Calculated properties

A two-dimensional structure of Nb2TiSe6 (space group C2/m, monoclinic) (number of layers: 1) was studied in r2SCAN+rVV10, where its electron work function equals 5.16 eV.

Within DFT (PBEsol), CaPdAlSi2 (space group I-4m2) is found to have an average volume per atom of 17.2 Å3/atom.

F at the O position (F_{O}) (site 2 of 3) in BaV2O6 (space group C2/m, monoclinic) (1/36 substitution) was studied in r2SCAN meta-GGA, where its ΔE_sub equals -0.32 eV.

Within r2SCAN meta-GGA, a (110) slab of Mg4Ga2N (space group I41/amd, tetragonal) (d_slab = 7.5 Å) is found to have a surface energy of 1.28 J/m².

MnFe2Ni3 (space group C2/m) was studied in SOGGA, where its magnetic moment equals 1.74 Bohr magnetons per atom.

Within HSE06 hybrid DFT, La3Y5O12 (space group Pm, monoclinic) is found to have an E_f of -3.59 eV/atom.

Within HSE06 hybrid DFT, Zn substituting for In (site 1 of 3) in Cu4In3AlSe8 (space group P1) (1 in 6) is found to have a ΔE_sub of 0.59 eV.

Within r2SCAN meta-GGA, neutral antisite Ga on the In sublattice (Ga_{In}) in InGaF6 (space group P-31c, trigonal) (48-atom host supercell) is found to have a mean radial displacement of the defect's first coordination shell (positive outward) of -0.166 Å and a maximum host-atom displacement Δr_max of 0.169 Å.

Nb at the Ti position (Nb_{Ti}) in Hf3TiAl8 (space group R3m, rhombohedral) (1/4 substitution) was studied in DFT-LDA, where its electronic density of states near the Fermi level (within about 0.4 eV) equals 0.437 states/eV per atom.

Ni3In (space group P63/mmc, hexagonal) was studied in HSE06 hybrid DFT, where its magnetic moment equals 0.40 Bohr magnetons per atom.

Within r2SCAN+rVV10, a neutral vacancy on the S sublattice (V_{S}) (next to 2 Mo and 1 Ta) in ZrTa2MoS8 (space group Pmm2, orthorhombic) (24-atom host supercell) (remark: doubtful) is found to have an electronic density of states near the Fermi level (within about 0.4 eV) of 0.314 states/eV per atom and a M_tot per cell of 2.191 Bohr magnetons.

Within optPBE-vdW, a (100) slab of CsRb4F5 (space group C2/m, monoclinic) (d_slab = 5.8 Å) is found to have a CBM depth below vacuum of 2.16 eV.

Within HISS, a (11-20) slab of CdZn3Se2Te2 (space group R3m, rhombohedral) (d_slab = 4.2 Å) is found to have a calculated minimum direct band gap of 3.422 eV.

Ti at the Nb position (Ti_{Nb}) in Nb2Rh9Zn (space group P4/mmm, tetragonal) (12.5% Ti doping) was studied in optB88-vdW, where its electronic density of states near the Fermi level (within about 0.4 eV) equals 0.877 states/eV per atom.

Na3LiCa4Tl4Sn4 (space group P-43m, cubic) was studied in r2SCAN meta-GGA (remark: doubtful: the k-mesh, or the interpolation on it, may be too coarse), where its mixing energy relative to NaCaTlSn and LiCaTlSn in the F-43m structure equals -3.232 meV atom⁻¹.

Within DFT-LDA, K4In4As3P (space group P1, triclinic) (remark: doubtful: it includes the strain energy of another functional's geometry) is found to have an E_f of -0.47 eV/atom.